DFT results

1. Hf3TaRu4 [P4/mmm, No. 123]: SCAN+rVV10 density of states within about 0.4 eV of the Fermi level 0.606 states/eV per atom